c-Si, V$_{\mathrm{Si}}$-H$_{\mathrm{i}}$ associate, charge -1, spin 1, about C3v symmetry, nucleus: Si with 4 Si at 2.36 to 2.37 Å, 3.98 Å from the atom with the most spin, mean of 6 alike by DD-PBE0 on HSE06 geometries (remark: the ground state is unsure) -> Voronoi spin population of the atom 0.032 electrons